compound  space group  functional  result
Rb$_2$Pb$_2$Ti$_2$O$_7$  P-3m1  r²SCAN shifted to the HSE06 gap with spin–orbit coupling  refractive index at long wavelengths 1.93; electronic permittivity 3.71; refractive index at 589 nm 1.99; birefringence at long wavelengths 0.093; birefringence at 589 nm 0.113; Abbe number 21
Ca3MgZn4  P4/mmm  r²SCAN  mean Bader basin volume (Ca) 15.2 Å³; mean Bader basin volume (Mg) 7.7 Å³; mean Bader basin volume (Zn) 31.8 Å³
FePdAu$_2$  P4/mmm  r²SCAN  mean interband ε2 from 800 to 2500 nm 39
ZrOsGe  P-62m  r²SCAN  unscreened plasma energy of free electrons 4.04 eV; least unscreened plasma energy over polarisations 2.33 eV; lowest plasmon 20.94 eV; sunlight absorbed by an opaque piece 47 %; daylight through a 10 nm film 21 %; width of hyperbolic range 0.17 eV
Sr$_2$Ir$_2$In  Immm  r²SCAN  quadrupole coupling size (In) 428 MHz; highest NQR line (In) 70.5 MHz
K2H7P3O9  P-1  r²SCAN shifted to the HSE06 gap  onset of direct absorption at 1 per μm 8.35 eV; calculated onset above band gap 0.01 eV; onset of direct absorption at 10 per μm 8.62 eV; direct absorption at 589 nm 0.00 per μm; efficiency of an ideal solar cell 0.5 μm thick by direct absorption 0.0 %
Y$_{12}$Cu$_5$Al  Immm  r²SCAN  reflectance (450 nm) 52 %; reflectance (550 nm) 53 %; reflectance (633 nm) 60 %; reflectance (650 nm) 60 %
Ba$_3$B$_2$S$_6$  C2/c  HSE  calculated least direct gap 3.11 eV; calculated band gap with spin-orbit coupling 3.10 eV
La$_3$BC$_3$  Cmcm  r²SCAN  mean Bader basin volume (La) 21.4 Å³; mean Bader basin volume (B) 4.9 Å³; mean Bader basin volume (C) 20.1 Å³
Y$_8$RhPd$_2$  C2/m  r²SCAN  elastic constant (C11) 87.5 GPa; elastic constant (C12) 39.0 GPa; elastic constant (C13) 51.8 GPa; elastic constant (C22) 95.8 GPa; elastic constant (C23) 43.1 GPa; elastic constant (C33) 92.0 GPa
Cs2AuTaS4  Fddd  r²SCAN+rVV10  electron mass (along a) 0.71 m_e; electron mass (along b) 2.0 m_e; electron mass (along c) 3.8 m_e
CsHoCdTe$_3$  Cmcm  r²SCAN+rVV10  distance to the next valence band 0.05 eV
Hf$_2$ZrCu$_6$  P6/mmm  r²SCAN  interband ε2 (3 eV) 12; interband ε2 (5 eV) 5.8
KMgCl2F  P4/mmm  r²SCAN  formation energy -2.67 eV/atom
SrCa$_2$RhO$_5$  Immm  r²SCAN  calculated least direct gap 0.33 eV
BaLaPd2Sn4  Amm2  r²SCAN  electrons per atom (filled shells, Pd 4d) 9.3; band centre from the Fermi level (filled shells, Pd 4d) -3.36 eV; electrons per atom (filled shells, Sn 5s) 1.4; band centre from the Fermi level (filled shells, Sn 5s) -7.44 eV; electrons per atom (filled shells, Sn 5p) 2.9; band centre from the Fermi level (filled shells, Sn 5p) -2.55 eV
Ba$_4$Pt$_3$Ag  Pmm2  r²SCAN  electrons per atom (filled shells, Ba 5p) 6.0; band centre from the Fermi level (filled shells, Ba 5p) -13.94 eV; electrons per atom (filled shells, Pt 5d) 9.5; band centre from the Fermi level (filled shells, Pt 5d) -2.56 eV; electrons per atom (filled shells, Ag 4d) 9.9; band centre from the Fermi level (filled shells, Ag 4d) -5.23 eV
Nb$_4$RhC$_2$  Cmcm  r²SCAN  colour CIELAB (L*) 78; colour CIELAB (a*) 2; colour CIELAB (b*) 4; colour CIELAB (C*) 5
Sr3MoN4  Pmn21  r²SCAN  shear modulus 15.0 GPa; Young's modulus 42.3 GPa; Poisson ratio 0.41; density 4.47 g/cm³; hydrostatic bulk modulus 73.1 GPa; universal anisotropy index 12
CrRh$_5$Pt$_6$  Immm  r²SCAN  resistivity times mean free path along worst axis 6.93 ×10⁻¹⁶ Ω m²; spin polarisation of current -44 %
Rb$_3$NpPu$_2$S$_6$  C2/m  r²SCAN+rVV10  mean electron effective mass 11.00 m_e
Fr$_2$TlNbO$_4$  I-4  r²SCAN  energy above hull 46 meV/atom; density 6.67 g/cm³; formation energy with spin-orbit coupling -2.056 eV/atom
Fe$_3$Sb(PO$_4$)$_4$  Pm  HSE  calculated least direct gap 0.61 eV
Cs$_2$BaU$_2$Se$_7$  I4/mmm  r²SCAN+rVV10  distance to the next valence band of its spin 0.00 eV